Calculated properties

Crystal, Symmetry, Case, Functional, Remark, ¹⁴N isotropic hyperfine coupling constant [MHz], ¹⁴N anisotropic hyperfine constant b (A∥ = a + 2b) [MHz]
wurtzite AlN, P63mc, "Zr on Al's site, charge 0, spin 1/2, about Cs symmetry, nucleus: N with 3 Al at 1.85 to 1.87 Å and 1 Zr at 2.13 Å, 2.13 Å from the atom with the most spin", r2SCAN on HSE06 geometries, in a test radical the isotropic part was over 25% off the all-electron value, 1.67, 2.05